Simulation summary

When the initial uptake of (tert-butylimido)tris(dimethylamido)tantalum after the inhibitor aniline (100 Pa; a layer with a one-molecule gap in each cell wherever it stays) on bare Ru(0001) as against amorphous SiO2 with 4.1 × 10¹⁴ OH/cm² (precursor at 10 Pa) is calculated with transition-state theory on rev-vdW-DF2//r2SCAN+rVV10 (no better than guessing on published processes) (remark: this method missed its lab check on sticking probabilities; first steps on ideal surfaces, not a film's selectivity; one patch of a glass that a learned potential made; the slab has a lower form; this approach missed its lab check on selectivity; uptake on Ru(0001) may be too high), the orders of magnitude by which uptake on Ru(0001) is faster than on SiO2 at 150 °C is 0.0.